Calculated properties

formula  system  theory  change in potential energy ΔU at t = 10.3 fs [eV]  change in potential energy ΔU at t = 20.8 fs [eV]  change in potential energy ΔU at t = 32.8 fs [eV]  change in potential energy ΔU at t = 46.3 fs [eV]  change in potential energy ΔU at t = 64.3 fs [eV]  change in potential energy ΔU at t = 86.8 fs [eV]
hydroxylated monoclinic HfO2(-111) surface (terminal OH 2.3 nm⁻², bridging OH 2.3 nm⁻²) after OH-to-Cl substitution of 0.8 nm⁻²  recoil ejection of Hf from the surface, single MD trajectory, 23.75 eV outward normal recoil of Hf (6 Hf-O, 1 Hf-Cl surface bonds, depth 1.91 Å below the top atom), cell area 1.31 nm², 0 K  r²SCAN molecular dynamics  1.79  4.46  7.11  9.97  13.05  14.23